DFT results

DFT-PBEsol predicts that a single platinum adatom at a close-packed step of V(110) has a distance to the nearest V atom at the step's foot of 2.42 Å, a q_B at the foot of the step of -1.18 e and an unsigned Hirshfeld atomic spin moment at the foot of the step of 0.00 μ_B.